Computed values

crystal	space group	functional	result
monoclinic Sr2SiSe4	P21/m	r2SCAN+rVV10	volume per atom 27.5 Å3/atom
rhombohedral Nb3WS8	R3m	r2SCAN+rVV10	shear modulus 32.1 GPa; modulus of elasticity 80.7 GPa; Poisson's ratio σ 0.26; mass density 5.17 g/cm^3; hydrostatic bulk modulus 40.3 GPa; elastic anisotropy (universal index) 4.7
tetragonal K4OIBr	I4mm	r2SCAN+rVV10	calculated minimum direct band gap with spin-orbit coupling 1.51 eV
orthorhombic calcium oxalate (CaC2O4)	Pmna	r²SCAN	Pugh's ratio B/G 4.17; compressional wave velocity 5.93 km/s; S-wave velocity VS 2.53 km/s; average speed of sound 2.85 km/s; Debye temperature TD 340 K; minimum lattice thermal conductivity κ_min 0.98 W/m·K
monoclinic LaCrO4Cl	C2/m	r²SCAN	volume per atom 18.2 Å3/atom
hexagonal SrNb6Sn6	P6/mmm	r²SCAN	density of states at the Fermi level 0.45 per eV per atom
monoclinic sodium tetratungstate (Na2W4O13)	C2/m	r²SCAN	Vzz at the Na nucleus 0.65 ×10²¹ V/m²; electric field gradient asymmetry η at the sodium nucleus 0.64; magnitude of e²qQ/h at the Na site 1.64 MHz; position of the highest-frequency peak in the sodium NQR spectrum 0.872 MHz
orthorhombic Pd6GaAl5	Immm	r²SCAN	ħω_p (intraband, unscreened) 7.78 eV; smallest eigenvalue of the unscreened plasma frequency tensor 7.62 eV; lowest volume plasmon energy Ep 18.15 eV; −ε1/ε2 at 633 nm 4.7; opaque-surface solar absorptance α_sol 25 %; visible light transmittance of a 10 nm film 70 %
monoclinic Sc2Rh2Ga3	C2/m	r²SCAN	stiffness matrix element C44 81.1 GPa; stiffness matrix element C55 64.1 GPa; stiffness matrix element C66 32.1 GPa; stiffness matrix element C15 5.1 GPa; stiffness matrix element C25 -9.2 GPa; stiffness matrix element C35 29.5 GPa
monoclinic Mg2Ag2In	C2/c	r²SCAN	imaginary part of the interband dielectric function at 3 eV 9.3; imaginary part of the interband dielectric function at 5 eV 2.0
monoclinic LaIrPdSn2	P21/m	r²SCAN	plasma energy ħω_p 4.17 eV; RMS Fermi velocity 5.22 ×10⁵ m/s; ρ0 × λ 15.4 ×10⁻¹⁶ Ω m²; smallest intraband plasma frequency 2.80 eV; maximum plasma frequency 4.77 eV; electrical resistivity times electron mean free path (ρ·λ) for transport along the best axis 11.9 ×10⁻¹⁶ Ω m²
monoclinic Cs4Ti3S14	C2/c	r2SCAN+rVV10	stiffness matrix element C11 48.2 GPa; stiffness matrix element C12 12.0 GPa; stiffness matrix element C13 16.3 GPa; stiffness matrix element C22 37.6 GPa; stiffness matrix element C23 15.6 GPa; stiffness matrix element C33 39.4 GPa
orthorhombic La2Ni3Sn5	Ibam	r²SCAN	ρλ along the worst axis 41.3 ×10⁻¹⁶ Ω m²
monoclinic PtIn2Bi2Se2	C2/m	r2SCAN+rVV10	average Bader charge of Pt -1.05 e; average Bader charge of In 0.90 e; average Bader charge of Bi 0.48 e; average Bader charge of Se -0.85 e
triclinic C22H26Cl2N6Pd	P-1	HSE	calculated bandgap 4.06 eV
monoclinic K2Na2IrO4	P21/c	r²SCAN	energy above the hull (EAH) 0.0 meV per atom; atomization energy per atom 3.92 eV per atom; mass density 4.43 g/cm^3; formation energy with SOC -1.437 eV per atom